delafossite YCuO$_{2}$ (space group R$\bar{3}$m) ((11$\bar{2}$0) biaxial strain, ε = +1%) was studied in vdW-DF3-opt1, where its elastic strain energy equals 2.079 meV/atom and its avg. in-plane stress (+ = tension) equals 2.577 GPa.
HfNbC (space group R3m) was studied in LDA, where its volume per atom equals 14.5 Å^3/atom.
Lu$_{3}$LiAl$_{2}$ (space group P4/mmm) was studied in HSE06, where its enthalpy of formation equals -0.28 eV/atom.
Within PBEsol, MgIrCuAl (space group F$\bar{4}$3m) is found to have an enthalpy of formation of -0.42 eV/atom.